First-principles data

Ag2 Cd1 K2 (R$\bar{3}$m) by r²SCAN → formation energy 0.0 eV/atom
Cl1 H2 N1 (P2$_{1}$) by r²SCAN+D4 → formation energy -0.1 eV/atom